DFT results

1. InGaZnO4 in a low-density amorphous state at 4.75 g/cm³, O atom (bonded to 2 In and 1 Zn at 1.84 to 2.05 Å), defect-free, quenched sample 1: LAK on r2SCAN geometries (remark: such values missed their lab check; a learned potential made the glass) nuclear quadrupole coupling constant C_Q of ¹⁷O 3.70 MHz